Simulation summary

Ba2TaAs3 (Pnma), temperature: 300, carriers: electrons, doping: 19 by AMSET in r2SCAN with spin-orbit coupling => AMSET-calculated electron mobility μe at 300 K 36 cm² V⁻¹ s⁻¹, Seebeck coefficient calculated with AMSET at 300 K and an electron concentration of 10¹⁹ cm⁻³ -317 uV/K, AMSET power factor at 300 K and optimal electron doping 22.4 μW/(cm K²)